First-principles data

amorphous Si<sub>3</sub>N<sub>4</sub> with 4.3×10¹⁴ cm⁻² NH<sub>2</sub> and 4.3×10¹⁴ cm⁻² NH, reaction N-H* + Ru(dmbd)(CO)3 → N-Ru(CO)3(dmbd·H)* (Ru(dmbd)(CO)3 = tricarbonyl(2,3-dimethylbutadiene)ruthenium), 1.16 nm² supercell, gas pressure 10 Pa | transition-state theory on rev-vdW-DF2//r2SCAN+rVV10 (remark: this method missed its lab check on sticking probabilities; a lower path may exist; its edge-sharing tetrahedra may be unusually reactive; one patch of a glass that a learned potential made; the slab has a lower form; with estimated vibrations) | log10 of the forward rate constant from the adsorbed state (s⁻¹) at 250 °C: -3.9
methylated amorphous SiO2 (a model of SiOCH), with 2.8 Si-CH3 and 1.4 OH per nm², reaction O-H* + Ge2H6 → O-GeH3* + GeH4, 1.45 nm² cell, gas at 10 Pa | transition-state theory on rev-vdW-DF2//r2SCAN+rVV10 (remark: this method missed its lab check on sticking probabilities; one patch of a glass that a learned potential made; the slab may have a lower form; with estimated vibrations) | log10 of the forward rate constant from the adsorbed state (s⁻¹) at 250 °C: -6.2
amorphous Al2O3 with 7.2 OH per nm², reaction MoCl5 → MoCl4* + Cl* at a full inhibitor layer of methanethiol (bound by MeSH + OH* → CH3S* + H2O; 4.5 per nm²), 1.11 nm² cell, gas at 10 Pa | transition-state theory on rev-vdW-DF2//r2SCAN+rVV10 (remark: not checked against measurements; from a constrained structure, not a true saddle; one patch of a glass that a learned potential made; the slab has a lower form; with estimated vibrations) | log10 of the forward rate constant from the adsorbed state (s⁻¹) at 400 °C: -2.9
Ru (0001), bare, reaction Ru(PhEt)(Et-chd) → Ru(PhEt)* + Et-chd* (Ru(PhEt)(Et-chd) = (1-ethyl-1,4-cyclohexadiene)(ethylbenzene)ruthenium) at a full inhibitor layer of acetic acid (bound by AcOH → C2H3O2* + ½ H2; 7.6 per nm²), less one molecule per cell,, 1.57 nm² supercell, gas pressure 10 Pa | transition-state theory on optB88-vdW//r2SCAN+rVV10 (remark: not checked against measurements; a surface atom is drawn up, over an unknown barrier; from a constrained structure, not a true saddle; its electronic state is in doubt; with estimated vibrations) | log10 of the forward rate constant from the adsorbed state (s⁻¹) at 250 °C: -54.3
amorphous HfO<sub>2</sub> with 6.7×10¹⁴ OH/cm², reaction O-H* + Ru(EtCp)2 → O-Ru(EtCp)* + EtCpH (Ru(EtCp)2 = bis(ethylcyclopentadienyl)ruthenium) at a full inhibitor layer of ethanol (bound by EtOH + OH* → C2H5O* + H2O; 5.9 per nm²), 1.19 nm² supercell, gas pressure 10 Pa | transition-state theory on rev-vdW-DF2//r2SCAN+rVV10 (remark: not checked against measurements; from a constrained structure, not a true saddle; one patch of a glass that a learned potential made; with estimated vibrations) | log10 of the forward rate constant from the adsorbed state (s⁻¹) at 250 °C: -53.9